First-principles data

TiWB₂ (No. 38), neutral B vacancy (V(B)) (site 1 of 2), 28-atom host supercell
functional: HISS
N(E) within ~0.4 eV of EF: 0.212 states/eV per atom